Computed values

[PBEsol] intermetallic PtCu3 (100) (space group #139), 7.4 Å film: specific surface energy = 2.01 J/m²
[GAM] intermetallic MoRu2Ni (space group #123), Pd on the Ni site, 1 in 8: average DOS within approximately ±0.4 eV of the Fermi level = 0.911 states/eV per atom
[HSE12] Al2SSe2 (space group #109), Te on the S site, 1 in 6: calculated maximum gap around the Fermi energy = 3.621 eV, calculated gap between the highest occupied and lowest unoccupied levels = 3.621 eV
[r2SCAN] MoCrAs2P2 (space group #8): calculated band gap = 0.00 eV
[PBEsol] B2 PdIn, Mo on the In site, 1 in 16: average DOS within approximately ±0.4 eV of the Fermi level = 0.424 states/eV per atom, spin polarization near the Fermi level = -2.91 %, total magnetization of the cell = 2.937 Bohr magnetons, largest local magnetic moment (spin contribution) = 1.963 Bohr magnetons
[r2SCAN] intermetallic Y2IrRh (space group #123), neutral Y antisite on the Ir site, 32-atom cell: average outward displacement of the defect's nearest neighbors = 0.038 Å, greatest distance moved by any host atom = 0.162 Å
[PBEsol] Te (001) (space group #221), 9.7 Å film: specific surface energy = 0.23 J/m²
[PBEsol] β-cristobalite SiO2 (space group #122), Ir on the Si site, 12.5% Ir: total magnetization of the cell = 1 Bohr magnetons, largest local magnetic moment (spin contribution) = 0.453 Bohr magnetons
[HSEsol] intermetallic Pt3Ag2Cu2 (space group #2): average DOS within approximately ±0.4 eV of the Fermi level = 0.401 states/eV per atom
[LDA] cobalt gallium germanide (Co4Ga3Ge) (space group #123), (110) slab, 8.0 Å film: magnetic moment = 0.00 μB per atom
[PBEsol] intermetallic Ta2Ni5 (space group #15), neutral Ta interstitial, 28-atom cell, Ni-rich: formation energy = 6.01 eV
[SevenNet-l3i5 (machine-learned potential)] tantalum oxide (Ta2O5) (space group #65), Au on the Ta site, 1 in 8: energy of substitution = 12.07 eV
[LAK] SrCaTa2N2O4 (space group Pm) (remark: doubtful): mh* (harmonic average over directions) = 0.849 mₑ
[PET-OMAD-S (machine-learned potential)] Zr4BTe4 (space group #12): V/N = 23.3 Å³ per atom
[PBEsol] V2CrRh5 (space group Amm2) (remark: not the ground state; doubtful: two programs disagree under PBEsol): largest local magnetic moment (spin contribution) = 1.694 Bohr magnetons
[LDA] MgScRhZn (space group F-43m): average DOS within approximately ±0.2 eV of the Fermi level = 0.609 states/eV per atom, Fermi velocity averaged over the Fermi surface = 5.723 10⁵ m/s
[PBEsol] YCu2Al3 (space group P6/mmm), Hf substituting for Y, 1 in 6: average DOS within approximately ±0.4 eV of the Fermi level = 0.294 states/eV per atom
[HSE06] strontium tin sulfide (SrSnS2) (space group #31), (100) slab, 10.4 Å film: calculated band gap = 1.01 eV
[r²SCANh] MnHgC4N4S4 (space group #82): calculated maximum gap around the Fermi energy = 3.150 eV, calculated gap between the highest occupied and lowest unoccupied levels = 3.150 eV, largest local magnetic moment (spin contribution) = 4.443 Bohr magnetons
[MACE-MPA-0 (machine-learned potential)] beta-Sr2SiO4: ΔHf = -3.18 eV/atom [measured: formation enthalpy -2329 kJ/mol (monoclinic)]
[BEEF-vdW] VCo2NiSi5 (space group P3m1), (11-20) surface, 5.6 Å film (remark: doubtful: it includes the strain energy of another functional's geometry): specific surface energy = 1.95 J/m²
[M06-2X] indium gallium aluminum arsenide (InGaAlAs3) (space group #156), neutral missing As atom (next to 3 Al and 1 In), 24-atom cell (remark: doubtful): calculated maximum gap around the Fermi energy = 0.513 eV, calculated gap between the highest occupied and lowest unoccupied levels = 0.000 eV, total magnetization of the cell = 0.500 Bohr magnetons, largest local magnetic moment (spin contribution) = 0.047 Bohr magnetons
[PBEsol] titanium manganese oxide (TiMnO4) (space group #14), N on the O site (next to 1 Mn and 2 Ti), 1 in 24: energy of substitution = 4.06 eV
[vdW-DF2] intermetallic VCr4Mo2 (space group #12): average DOS within approximately ±0.4 eV of the Fermi level = 0.678 states/eV per atom